Computed values

[DD-RSH-CAM] BF3Na2O4S in P-1, Pb incorporated on the Na sublattice (Pb_Na) (next to 3 F and 3 O), on 1 of 8 sublattice sites: theoretical largest Eg near the Fermi energy = 5.327 eV, theoretical gap between the highest occupied and lowest unoccupied levels = 4.420 eV, total spin moment per cell = 1 μB, largest local spin magnetic moment μ_spin = 0.259 μB
[WC] BeCdSe2 (100) surface in Pmn21, 11.7 Å thick film: theoretical minimum vertical band gap = 2.018 eV
[HSE06] CoPtW2 (100) surface in I4/mmm, 7.5 Å thick film: average DOS within approximately ±0.2 eV of the Fermi level = 0.514 states/eV per atom
[PET-OMAD-S (machine-learned potential)] AuCuHfIn in F-43m: K0 = 133 GPa